formula, case, theory, remark, stable charge state q for any EF in the a-In3GaZn2O8 gap [e]
In interstitial near the amorphous HfO2/amorphous In3GaZn2O8 interface, "6.2 Å into the amorphous In3GaZn2O8 from interface 2, bonded to 6 O at charge +3", TASK, one site in one model; shallow levels aren't counted; includes a wider rearrangement of the stack; the defect moves or rebonds away from this site, 3
gallium on the aluminum site near the interface of a-Al2O3 on a-In3GaZn2O8, "d = 0.5 Å from interface 1 into a-Al2O3, local coordination 4 × O", HSE06, one site in one model; shallow levels aren't counted, 0.00